Simulation summary

formula, space group, functional, magnetic moment [μB/atom]
MoO(OH), Pnma, r2SCAN+U, 0.00